Calculated properties

1. enargite-type Cu$_{3}$PSe$_{4}$, interstitial H, at the allowed chemical potentials that minimize its formation energy: r²SCAN with HSE06 band edges formation energy for E$_{F}$ in the middle of the band gap 1.61 eV
2. HfCo$_{6}$Ge$_{6}$ (10-11) surface [P6/mmm, #191], terminated by 2 Ge, with 3 Co beneath: DFT (r2SCAN) surface energy per unit area 1.65 J m⁻²
3. Sc$_{3}$PtSi$_{3}$ (100) surface [Pnma, #62], Sc-terminated, with PtSi beneath: DFT (r2SCAN) mean tensile surface stress (τ$_{11}$ + τ$_{22}$)/2 0.9 N/m
4. Co$_{3}$Ga (010) surface [Pmmn, #59], terminated by 2 Co, with CoGa beneath: DFT (r2SCAN) work function 4.49 eV
5. Sr$_{3}$Ag$_{2}$Al$_{7}$ (0001) surface [R-3m, #166], terminated by a half layer of Al, with Sr beneath: DFT (r2SCAN) displacement of surface aluminum atoms away from the middle of the slab -0.34 Å
6. La$_{2}$CoMnO$_{6}$ (10-11) surface [R-3, #148], terminated by a half layer of Co, with O beneath: r²SCAN+U depth of empty surface states below the conduction band minimum 0.21 eV, mean tensile surface stress (τ$_{11}$ + τ$_{22}$)/2 -0.2 N/m
7. MnFeSi (11-21) surface [P-62m, #189], terminated by 2 Si, with 2 Mn beneath and, on the other side, Si-terminated, with Fe beneath: DFT (r2SCAN) mean specific surface energy 1.95 J m⁻², isotropic part of the mean tensile surface stress 1.0 N/m
8. Mg$_{2}$Pt (110) surface [I4/mcm, #140], Mg-terminated, with 2 Pt beneath and, on the other side, terminated by 2 Mg, with Mg beneath: DFT (r2SCAN) mean specific surface energy 1.12 J m⁻², isotropic part of the mean tensile surface stress 0.5 N/m
9. PbTiO$_{3}$ (010) surface [P2/c, #13], Pb-terminated, with 2 O and Ti beneath: DFT (r2SCAN) mean tensile surface stress (τ$_{11}$ + τ$_{22}$)/2 0.3 N/m
10. wurtzite GaN, complex of Cd replacing Ga and Li replacing Ga: hybrid DFT (HSE06) (remark: the host may rearrange around Cd_Ga–Li_Ga(0)) total magnetic moment in charge state 0 1 Bohr magnetons
11. Y$_{5}$Si$_{1.5}$Sn$_{1.5}$ [P6$_{3}$/mcm, #193], configurationally random alloy: DFT (r2SCAN) cell volume per atom 26.7 Å³ per atom
12. DyCuW$_{2}$O$_{8}$ [P-1, #2]: DFT (r2SCAN) (remark: 4f levels left out) energy above the convex hull 27 meV per atom, volumetric mass density 7.78 g/cc, E$_{form}$ (SOC) -2.442 eV per atom
13. diopside (CaMgSi2O6) [C2/c], F on O's site, site 8f at 0.14 0.25 0.68: r²SCAN with HSE06 band edges (1+/1−) level relative to the valence band maximum 5.66 eV, (1+/1−) level's depth below the conduction band minimum 1.35 eV
14. Eu(NO3)(OH)2 [P21]: r²SCAN+rVV10 energy per unit area required to peel a layer from the bulk 54.7 meV Å⁻², E$_{exfol}$/atom 71 meV per atom, exfoliation energy of the unrelaxed monolayer 67.8 meV Å⁻², IE (monolayer) 8.18 eV
15. Ti$_{3}$Sn (110) surface [Pm-3m, #221], terminated by a half layer of Ti, with TiSn beneath: DFT (r2SCAN) local magnetic moment of the topmost Ti atoms 1.50 Bohr magnetons
16. monoclinic ZrO2 [P21/c], Sc on Zr's site: DFT (r2SCAN) (0/1−) level relative to the valence band maximum 0.08 eV